Calculations on substitutional O on the P site at the P-core 30° Shockley partial in gallium phosphide (GaP) (space group F4̄3m) (Burgers vector 1/6⟨112⟩, line along ⟨110⟩, glide plane (111), core structure: glide set, with its core atoms paired along the line, one defect per 15.4 Å of line) with DFT (r2SCAN) yield a d_min(O–X) in bulk, X = any neighboring atom, charge state +1 of 2.02 Å and a Löwdin atomic charge on O in the bulk (q = +1) of -0.67 e. Calculations on O dopant on the P sublattice at the In-core Lomer dislocation (pure edge) in indium phosphide (InP) (space group F4̄3m) (Burgers vector 1/2⟨110⟩, line along ⟨110⟩, glide plane (001), core structure: 5/7 ring, one defect per 16.7 Å of line) with DFT (r2SCAN) (remark: the crystal between the cell's cores is strongly sheared) yield a nearest-neighbor distance of O at the dislocation core, charge state +1 of 2.18 Å, a q_Löwdin(O) at the dislocation core, defect charge q = +1 of -0.72 e, a core-centre distance of the minimum-energy site, charge +1 of 4.0 Å and a percentage excess in Voronoi volume, in the pristine core, at its preferred site in charge state +1 of -5.5 %.